Simulation summary

Compound & Case & Method & Remark & ⁹¹Zr isotropic hyperfine coupling constant [MHz] \\
\hline
monoclinic zirconia & $\mathrm{Nb_{Zr}}$-$\mathrm{C_{O}}$ pair, charge -2, spin 1/2, on the O site with 4 Zr at a mean 2.21 Å, about C1 symmetry, nucleus: Zr with 7 O at 2.06 to 2.27 Å, 3.46 Å from the atom with the most spin & HSE & hardly checked against measurements for such a metal; the isotropic part is numerically unsure by about 3 MHz; the isotropic part lacks core polarization & -5.62 \\